Computed values

SnPb3Br8 in P-6m2, hexagonal
functional: rev-vdW-DF2
atomic volume: 38.1 Å³/atom

LiTaF3 in R-3, rhombohedral
functional: DFT (PBE)
atomic volume: 11.0 Å³/atom